Computed values

monoclinic Al2TiI2Br6 (space group C2/m) | r²SCAN+U+rVV10 shifted to the HSE06 gap | onset of direct absorption at 1 per μm 3.97 eV | theoretical onset above band gap 0.99 eV | onset of direct absorption at 10 per μm 5.18 eV | direct absorption at 589 nm 0.00 per μm | efficiency of an ideal solar cell 0.5 μm thick by direct absorption 0.2 %